Simulation summary

At the DFT-r2SCAN level, the lithium zirconium sulfide Li10Zr6S17 (C2/m, No. 12) shows a formation enthalpy of -1.7 eV per atom.
At the DFT-r2SCAN level, intermetallic MoTc (Pm-3m, No. 221) shows a formation enthalpy of 0.1 eV per atom.